Computed values

1. GdMnRuGe2 (I-4m2): PBEsol lattice parameter a 4.007 Å, c-axis length 10.58 Å, volumetric mass density 8.963 g/cm3, avg. NN distance rNN 2.566 Å
2. GeO3Zr (R3m): PBEsol (remark: doubtful: two programs disagree under PBEsol) atomic volume 14.2 Å³/atom
3. FeGe4NiY2 (Amm2): HSE06 calculated electronic band gap 0.00 eV
4. post-perovskite Al2O3: r2SCAN formation energy -3.08 eV atom⁻¹ [lab value: Al2O3 (corundum (α), R-3c): formation enthalpy -399.09 kcal/mol (298 K)]